Computed values

r2SCAN+D3(BJ) run on VNb3Te8 in #166, two-dimensional (2D) nanosheet, 3L (remark: not the ground state) finished: density of states N(E) averaged over approximately EF ± 0.2 eV = 0.337 states/eV per atom, spin polarization P close to the Fermi level = 15.99 %, maximum atom-resolved spin moment = 2.008 μB
SG4 run on Au6Zr2Sc in #12 finished: density of states N(E) averaged over approximately EF ± 0.2 eV = 0.415 states/eV per atom
DFT (PBEsol) run on Ni2Co in #164, (0001)-oriented surface, 6.0 Å thin film finished: density of states N(E) averaged over approximately EF ± 0.2 eV = 1.393 states/eV per atom, spin polarization P close to the Fermi level = -77.84 %, maximum atom-resolved spin moment = 1.787 μB
r2SCAN meta-GGA run on CuAuZr in #107, (1 0 0)-oriented surface, 6.8 Å thin film finished: density of states N(E) averaged over approximately EF ± 0.2 eV = 0.800 states/eV per atom
DFT (PBEsol) run on Sc2PBi in #160, (11-20)-oriented surface, 7.4 Å thin film (remark: doubtful: this method may have relaxed the cell to another structure than the given one) finished: density of states N(E) averaged over approximately EF ± 0.2 eV = 0.620 states/eV per atom
r2SCAN meta-GGA run on hcp Ca, (0001)-oriented surface, 16.0 Å thin film finished: density of states N(E) averaged over approximately EF ± 0.2 eV = 1.259 states/eV per atom
HSEsol+SOC run on Ca3IrAl3Si2, (10-10) film, about 12 Å thick (on the ordered crystal's own axes) finished: density of states N(E) averaged over approximately EF ± 0.2 eV = 0.443 states/eV per atom
BEEF-vdW run on La9Ga4 in I4/m, (101) surface, 14.0 Å film finished: density of states N(E) averaged over approximately EF ± 0.2 eV = 1.281 states/eV per atom
DFT (PBEsol) run on InZnPt, (110)-oriented film, thickness ≈ 11 Å (remark: doubtful) finished: density of states N(E) averaged over approximately EF ± 0.2 eV = 0.450 states/eV per atom
r2SCAN meta-GGA run on SnZr8 in #139 finished: density of states N(E) averaged over approximately EF ± 0.2 eV = 0.972 states/eV per atom
r2SCAN+rVV10 run on In5ZnRh2 in #84, (0 0 1)-oriented surface, 10.7 Å thin film finished: density of states N(E) averaged over approximately EF ± 0.2 eV = 0.444 states/eV per atom
r2SCAN+SOC run on Rh2YAs2 in #129, (1 0 0)-oriented surface, 6.2 Å thin film finished: density of states N(E) averaged over approximately EF ± 0.2 eV = 0.721 states/eV per atom
HSE06 hybrid DFT run on Ca2Ir2InSn3 in Cm, (010) surface, 4.3 Å film finished: density of states N(E) averaged over approximately EF ± 0.2 eV = 0.426 states/eV per atom
HSE06 hybrid DFT run on BiCa in #194 finished: density of states N(E) averaged over approximately EF ± 0.2 eV = 0.294 states/eV per atom, average Fermi velocity = 8.762 10⁵ m/s
optB88-vdW run on Pt5Rh2Mo2 in #12, (1 0 0)-oriented surface, 16.5 Å thin film finished: density of states N(E) averaged over approximately EF ± 0.2 eV = 0.956 states/eV per atom
HISS run on ZnRuZr2 in #123, (1 1 0)-oriented surface, 11.5 Å thin film finished: density of states N(E) averaged over approximately EF ± 0.2 eV = 0.392 states/eV per atom
vdW-DF-C09 run on AlAg5, (10-10)-oriented film, thickness ≈ 9 Å, indexed as {11-20} in the underlying hexagonal cell, Au substituted for the outermost Ag finished: density of states N(E) averaged over approximately EF ± 0.2 eV = 0.343 states/eV per atom
r2SCAN meta-GGA run on Bi2InY in #123, (1 1 0)-oriented surface, 8.8 Å thin film (remark: doubtful) finished: density of states N(E) averaged over approximately EF ± 0.2 eV = 0.458 states/eV per atom
BEEF-vdW run on Y6C2N in #12, (0 1 0)-oriented surface, 7.1 Å thin film finished: density of states N(E) averaged over approximately EF ± 0.2 eV = 1.015 states/eV per atom
r2SCAN meta-GGA run on FrRbO4 in C2/m finished: density of states N(E) averaged over approximately EF ± 0.2 eV = 1.953 states/eV per atom
r2SCAN meta-GGA run on PdPt2B in #63, (1 0 0)-oriented surface, 5.1 Å thin film finished: density of states N(E) averaged over approximately EF ± 0.2 eV = 0.446 states/eV per atom
HISS run on DyAl3 in Pm-3m finished: density of states N(E) averaged over approximately EF ± 0.2 eV = 0.841 states/eV per atom, spin polarization P close to the Fermi level = -69.99 %, maximum atom-resolved spin moment = 4.396 μB
HSE06 hybrid DFT run on AlTa3, (010)-oriented film, slab thickness of about 10 Å, surface indexed in the ordered cell finished: density of states N(E) averaged over approximately EF ± 0.2 eV = 0.616 states/eV per atom
DFT (PBEsol) run on ZnNiHfMg in #216, (1 1 0)-oriented surface, 4.4 Å thin film (remark: doubtful) finished: density of states N(E) averaged over approximately EF ± 0.2 eV = 0.783 states/eV per atom